## gas-phase reaction Ag(iPr-amd) → Ag + iPr-amd, iPr-amd: N,N'-diisopropylacetamidinato
a collision-limit estimate on CCSD(T)//PBE0-D3(BJ) results
remark: not checked against measurements
log10 of the upper limit to the high-pressure-limit rate constant (s⁻¹) at 200 °C: -6.0
log10 of the upper limit to the high-pressure-limit rate constant (s⁻¹) at 300 °C: -2.0
log10 of the upper limit to the high-pressure-limit rate constant (s⁻¹) at 400 °C: 0.8

## the gas-phase reaction [Ge(OH)2]2 → 2 Ge(OH)2
a collision-limit estimate on CCSD(T)//PBE0-D3(BJ) results
remark: not checked against measurements
log10 of the upper limit to the high-pressure-limit rate constant (s⁻¹) at 200 °C: 8.8
log10 of the upper limit to the high-pressure-limit rate constant (s⁻¹) at 300 °C: 10.5
log10 of the upper limit to the high-pressure-limit rate constant (s⁻¹) at 400 °C: 11.6

## gas-phase reaction YCl3(NCMe) → YCl3 + MeCN, NCMe: acetonitrile
a collision-limit estimate on ωB97M-V//PBE0-D3(BJ) results
remark: not checked against measurements
log10 of the upper limit to the high-pressure-limit rate constant (s⁻¹) at 200 °C: 2.4
log10 of the upper limit to the high-pressure-limit rate constant (s⁻¹) at 300 °C: 4.9
log10 of the upper limit to the high-pressure-limit rate constant (s⁻¹) at 400 °C: 6.6

## gas-phase reaction GaEt3(PH3) → GaEt3 + PH3
a collision-limit estimate on ωB97M(2)//PBE0-D3(BJ) results
remark: not checked against measurements; at the collision or kT/h limit
log10 of the upper limit to the high-pressure-limit rate constant (s⁻¹) at 200 °C: 13.0

## gas-phase reaction BCl2(hfac) → BCl2 + hfac, hfac: hexafluoroacetylacetonato
a collision-limit estimate on PBE0-D3(BJ) results
remark: not checked against measurements
log10 of the upper limit to the high-pressure-limit rate constant (s⁻¹) at 200 °C: -36.8
log10 of the upper limit to the high-pressure-limit rate constant (s⁻¹) at 300 °C: -26.7
log10 of the upper limit to the high-pressure-limit rate constant (s⁻¹) at 400 °C: -19.5

## gas-phase reaction Ru(C5Me5)2 → Ru(C5Me5) + C5Me5
a collision-limit estimate on ωB97M-V//PBE0-D3(BJ) results
remark: not checked against measurements
log10 of the upper limit to the high-pressure-limit rate constant (s⁻¹) at 200 °C: -41.3
log10 of the upper limit to the high-pressure-limit rate constant (s⁻¹) at 300 °C: -29.9
log10 of the upper limit to the high-pressure-limit rate constant (s⁻¹) at 400 °C: -21.9

## the gas-phase reaction GeCl3(NEtMe) → GeCl2(NEtMe) + Cl
a collision-limit estimate on PBE0-D3(BJ) results
remark: not checked against measurements
log10 of the upper limit to the high-pressure-limit rate constant (s⁻¹) at 200 °C: -22.2
log10 of the upper limit to the high-pressure-limit rate constant (s⁻¹) at 300 °C: -15.3
log10 of the upper limit to the high-pressure-limit rate constant (s⁻¹) at 400 °C: -10.5

## gas-phase reaction V(NtBu)(OEt)3 → V(NtBu)(OEt)2 + OEt
a collision-limit estimate on PBE0-D3(BJ) results
remark: not checked against measurements
log10 of the upper limit to the high-pressure-limit rate constant (s⁻¹) at 200 °C: -15.0
log10 of the upper limit to the high-pressure-limit rate constant (s⁻¹) at 300 °C: -8.5
log10 of the upper limit to the high-pressure-limit rate constant (s⁻¹) at 400 °C: -4.0

## gas-phase reaction Zr(SiH3)4 → Zr(SiH3)3 + SiH3
a collision-limit estimate on ωB97M(2)//PBE0-D3(BJ) results
remark: not checked against measurements
log10 of the upper limit to the high-pressure-limit rate constant (s⁻¹) at 200 °C: -7.1
log10 of the upper limit to the high-pressure-limit rate constant (s⁻¹) at 300 °C: -2.7
log10 of the upper limit to the high-pressure-limit rate constant (s⁻¹) at 400 °C: 0.3

## the gas-phase reaction SnCl3(NEt2) → SnCl2(NEt2) + Cl
a collision-limit estimate on ωB97M-V//PBE0-D3(BJ) results
remark: not checked against measurements
log10 of the upper limit to the high-pressure-limit rate constant (s⁻¹) at 200 °C: -18.8
log10 of the upper limit to the high-pressure-limit rate constant (s⁻¹) at 300 °C: -12.4
log10 of the upper limit to the high-pressure-limit rate constant (s⁻¹) at 400 °C: -8.0

## the gas-phase reaction [RhCl(PF3)2]2 → 2 RhCl(PF3)2
a collision-limit estimate on PBE0-D3(BJ) results
remark: not checked against measurements
log10 of the upper limit to the high-pressure-limit rate constant (s⁻¹) at 200 °C: -3.5
log10 of the upper limit to the high-pressure-limit rate constant (s⁻¹) at 300 °C: 0.8
log10 of the upper limit to the high-pressure-limit rate constant (s⁻¹) at 400 °C: 3.8

## gas-phase reaction [SnBr2]2 → 2 SnBr2
a collision-limit estimate on PBE0-D3(BJ) results
remark: not checked against measurements
log10 of the upper limit to the high-pressure-limit rate constant (s⁻¹) at 200 °C: 6.6
log10 of the upper limit to the high-pressure-limit rate constant (s⁻¹) at 300 °C: 8.7
log10 of the upper limit to the high-pressure-limit rate constant (s⁻¹) at 400 °C: 10.3

## gas-phase reaction Cu(acac)(CNMe) → Cu(acac) + CNMe, CNMe: methyl isocyanide, acac: acetylacetonato
a collision-limit estimate on ωB97M(2)//PBE0-D3(BJ) results
remark: not checked against measurements
log10 of the upper limit to the high-pressure-limit rate constant (s⁻¹) at 200 °C: -3.5
log10 of the upper limit to the high-pressure-limit rate constant (s⁻¹) at 300 °C: 0.3
log10 of the upper limit to the high-pressure-limit rate constant (s⁻¹) at 400 °C: 2.9

## the gas-phase reaction Sc(iPr)3 → Sc(iPr)2 + iPr
a collision-limit estimate on r2SCAN-D4//PBE0-D3(BJ) results
remark: not checked against measurements
log10 of the upper limit to the high-pressure-limit rate constant (s⁻¹) at 200 °C: -6.9
log10 of the upper limit to the high-pressure-limit rate constant (s⁻¹) at 300 °C: -2.2
log10 of the upper limit to the high-pressure-limit rate constant (s⁻¹) at 400 °C: 1.0

## gas-phase reaction ZrCpCl3 → ZrCpCl2 + Cl
a collision-limit estimate on PBE0-D3(BJ) results
remark: not checked against measurements
log10 of the upper limit to the high-pressure-limit rate constant (s⁻¹) at 200 °C: -32.2
log10 of the upper limit to the high-pressure-limit rate constant (s⁻¹) at 300 °C: -23.5
log10 of the upper limit to the high-pressure-limit rate constant (s⁻¹) at 400 °C: -17.4

## the gas-phase reaction ZrCl3(NCO) → ZrCl3 + NCO
a collision-limit estimate on ωB97M(2)//PBE0-D3(BJ) results
remark: not checked against measurements
log10 of the upper limit to the high-pressure-limit rate constant (s⁻¹) at 200 °C: -35.4
log10 of the upper limit to the high-pressure-limit rate constant (s⁻¹) at 300 °C: -26.0
log10 of the upper limit to the high-pressure-limit rate constant (s⁻¹) at 400 °C: -19.4

## gas-phase reaction AuCl(thf) → AuCl + THF, thf: tetrahydrofuran
a collision-limit estimate on CCSD(T)//PBE0-D3(BJ) results
remark: not checked against measurements
log10 of the upper limit to the high-pressure-limit rate constant (s⁻¹) at 200 °C: 2.1
log10 of the upper limit to the high-pressure-limit rate constant (s⁻¹) at 300 °C: 4.8
log10 of the upper limit to the high-pressure-limit rate constant (s⁻¹) at 400 °C: 6.7

## the gas-phase reaction MnI(CO)5 → MnI(CO)4 + CO
a collision-limit estimate on ωB97M-V//PBE0-D3(BJ) results
remark: not checked against measurements
log10 of the upper limit to the high-pressure-limit rate constant (s⁻¹) at 200 °C: 5.5
log10 of the upper limit to the high-pressure-limit rate constant (s⁻¹) at 300 °C: 7.8
log10 of the upper limit to the high-pressure-limit rate constant (s⁻¹) at 400 °C: 9.4

## gas-phase reaction SnH3Cl → SnH2Cl + H
a collision-limit estimate on PBE0-D3(BJ) results
remark: not checked against measurements
log10 of the upper limit to the high-pressure-limit rate constant (s⁻¹) at 200 °C: -15.8
log10 of the upper limit to the high-pressure-limit rate constant (s⁻¹) at 300 °C: -10.1
log10 of the upper limit to the high-pressure-limit rate constant (s⁻¹) at 400 °C: -6.0

## gas-phase reaction SiMe3(NMe2) → SiMe2(NMe2) + Me
a collision-limit estimate on ωB97M(2)//PBE0-D3(BJ) results
remark: not checked against measurements
log10 of the upper limit to the high-pressure-limit rate constant (s⁻¹) at 200 °C: -23.8
log10 of the upper limit to the high-pressure-limit rate constant (s⁻¹) at 300 °C: -16.5
log10 of the upper limit to the high-pressure-limit rate constant (s⁻¹) at 400 °C: -11.3

## gas-phase reaction ZrCl3(hfac) → ZrCl3 + hfac, hfac: hexafluoroacetylacetonato
a collision-limit estimate on r2SCAN-D4//PBE0-D3(BJ) results
remark: not checked against measurements
log10 of the upper limit to the high-pressure-limit rate constant (s⁻¹) at 200 °C: -33.3
log10 of the upper limit to the high-pressure-limit rate constant (s⁻¹) at 300 °C: -23.9
log10 of the upper limit to the high-pressure-limit rate constant (s⁻¹) at 400 °C: -17.3

## the gas-phase reaction NiCl2(NCMe) → NiCl2 + MeCN, NCMe: acetonitrile
a collision-limit estimate on r2SCAN-D4//PBE0-D3(BJ) results
remark: not checked against measurements
log10 of the upper limit to the high-pressure-limit rate constant (s⁻¹) at 200 °C: 5.2
log10 of the upper limit to the high-pressure-limit rate constant (s⁻¹) at 300 °C: 6.9
log10 of the upper limit to the high-pressure-limit rate constant (s⁻¹) at 400 °C: 8.2

## gas-phase reaction HfF3Cl → HfF2Cl + F
a collision-limit estimate on CCSD(T)//PBE0-D3(BJ) results
remark: not checked against measurements
log10 of the upper limit to the high-pressure-limit rate constant (s⁻¹) at 200 °C: -56.6
log10 of the upper limit to the high-pressure-limit rate constant (s⁻¹) at 300 °C: -43.8
log10 of the upper limit to the high-pressure-limit rate constant (s⁻¹) at 400 °C: -34.7

## gas-phase reaction RhCl(PF3)2 → Rh(PF3)2 + Cl
a collision-limit estimate on ωB97M(2)//PBE0-D3(BJ) results
remark: not checked against measurements
log10 of the upper limit to the high-pressure-limit rate constant (s⁻¹) at 200 °C: -23.6
log10 of the upper limit to the high-pressure-limit rate constant (s⁻¹) at 300 °C: -16.5
log10 of the upper limit to the high-pressure-limit rate constant (s⁻¹) at 400 °C: -11.5

## gas-phase reaction Zr(OMe)4 → Zr(OMe)3 + OMe
a collision-limit estimate on CCSD(T)//PBE0-D3(BJ) results
remark: not checked against measurements
log10 of the upper limit to the high-pressure-limit rate constant (s⁻¹) at 200 °C: -32.2
log10 of the upper limit to the high-pressure-limit rate constant (s⁻¹) at 300 °C: -23.0
log10 of the upper limit to the high-pressure-limit rate constant (s⁻¹) at 400 °C: -16.5

## gas-phase reaction Ta(SiH3)F4 → Ta(SiH3)F3 + F
a collision-limit estimate on ωB97M(2)//PBE0-D3(BJ) results
remark: not checked against measurements
log10 of the upper limit to the high-pressure-limit rate constant (s⁻¹) at 200 °C: -45.7
log10 of the upper limit to the high-pressure-limit rate constant (s⁻¹) at 300 °C: -34.6
log10 of the upper limit to the high-pressure-limit rate constant (s⁻¹) at 400 °C: -26.8

## the gas-phase reaction GeCl3(NC4H8) → GeCl3 + NC4H8, NC4H8: pyrrolidino
a collision-limit estimate on ωB97M(2)//PBE0-D3(BJ) results
remark: not checked against measurements
log10 of the upper limit to the high-pressure-limit rate constant (s⁻¹) at 200 °C: -14.5
log10 of the upper limit to the high-pressure-limit rate constant (s⁻¹) at 300 °C: -8.5
log10 of the upper limit to the high-pressure-limit rate constant (s⁻¹) at 400 °C: -4.2

## gas-phase reaction Ti(NEtMe)(OMe)3 → Ti(OMe)3 + NEtMe
a collision-limit estimate on CCSD(T)//PBE0-D3(BJ) results
remark: not checked against measurements
log10 of the upper limit to the high-pressure-limit rate constant (s⁻¹) at 200 °C: -12.0
log10 of the upper limit to the high-pressure-limit rate constant (s⁻¹) at 300 °C: -6.2
log10 of the upper limit to the high-pressure-limit rate constant (s⁻¹) at 400 °C: -2.1

## gas-phase reaction BMe3(PMe3) → BMe3 + PMe3
a collision-limit estimate on r2SCAN-D4//PBE0-D3(BJ) results
remark: not checked against measurements
log10 of the upper limit to the high-pressure-limit rate constant (s⁻¹) at 200 °C: 11.1
log10 of the upper limit to the high-pressure-limit rate constant (s⁻¹) at 300 °C: 12.4

## gas-phase reaction InBr3(NCMe) → InBr3 + MeCN, NCMe: acetonitrile
a collision-limit estimate on ωB97M-V//PBE0-D3(BJ) results
remark: not checked against measurements
log10 of the upper limit to the high-pressure-limit rate constant (s⁻¹) at 200 °C: 8.1
log10 of the upper limit to the high-pressure-limit rate constant (s⁻¹) at 300 °C: 9.7
log10 of the upper limit to the high-pressure-limit rate constant (s⁻¹) at 400 °C: 10.8

## gas-phase reaction MoO(NMe2)4 → MoO(NMe2)3 + NMe2
a collision-limit estimate on r2SCAN-D4//PBE0-D3(BJ) results
remark: not checked against measurements
log10 of the upper limit to the high-pressure-limit rate constant (s⁻¹) at 200 °C: 3.6
log10 of the upper limit to the high-pressure-limit rate constant (s⁻¹) at 300 °C: 6.5
log10 of the upper limit to the high-pressure-limit rate constant (s⁻¹) at 400 °C: 8.5

## gas-phase reaction GaH3(C2H4) → GaH3 + C2H4
a collision-limit estimate on ωB97M-V//PBE0-D3(BJ) results
remark: not checked against measurements; a ligand is only loosely held; at the collision or kT/h limit
log10 of the upper limit to the high-pressure-limit rate constant (s⁻¹) at 400 °C: 13.1